Computed values

Crystal  Case  Method  Remark  net Rh GPC at 300 °C [atoms/nm²]  net Rh GPC at 400 °C [atoms/nm²]
thermal atomic layer deposition of Rh on Rh(111) from Rh(CH2CHCH2)3 and H2O, with Rh(CH2CHCH2)3 dosed first  doses: 10 Pa for 2 s then 100 Pa for 10 s, with 5 s purges  a mean-field microkinetic model on optB88-vdW//rev-vdW-DF2 (worse than guessing on published processes)  this model missed its lab check; the precursor already loosens a ligand as it lands; the model has no sink for the precursor's carbon, so any that stays limits growth; self-limited growth  1.0  1.0